Relaxed structures from a DFT study of the gas-phase ligand exchange MoH3Cl + AlH3 → MoH4 + AlH2Cl

They can include metastable forms and fragments. Learned potentials proposed many of the starting structures.

The reactants' complex (1 Al, 1 Cl, 6 H and 1 Mo atoms, triplet), relaxed in ωB97X-D3(BJ):
9
pbc="F F F"
Mo -0.063 0.328 1.175
Cl -0.038 0.182 3.451
H -1.259 -0.293 0.217
H -1.354 1.222 0.666
H 0.582 -1.049 0.314
Al 0.491 -0.345 -1.329
H -0.702 -0.739 -2.282
H 0.346 1.122 -0.394
H 1.997 -0.428 -1.818
